ordered RbLi2P0.5Sb0.5 (Pmm2) / optPBE-vdW / calculated lowest direct bandgap 0.633 eV
IrLa2 (P-3m1) / r²SCAN / ρ(300 K) 32 μΩ·cm
PdTiZr (I4mm) / PET-OMat-S (machine-learned potential) / enthalpy of formation -0.5 eV atom⁻¹
TiHf2Se4S2 (C2/m) / r2SCAN+D3(BJ) / calculated lowest direct bandgap 0.355 eV
hexagonal molybdenum phosphide, shear strain of +0.75% between the [11-20] and [1-100] directions / MACE-MPA-0 (machine-learned potential) / wavenumber of the lowest-lying optical phonon at the Brillouin zone centre (negative if imaginary) 197.6 cm-1
AlClBr2 (P1) / HSE06+D3(BJ) / calculated E_gap 5.1 eV
RuSF (P3m1) / r2SCAN+SOC / net spin moment 0.3 μB/atom
GaAl3GeO8 (Cm) / r²SCAN / average electronic part of the relative permittivity 3.163 / n∞ (orientational average) 1.778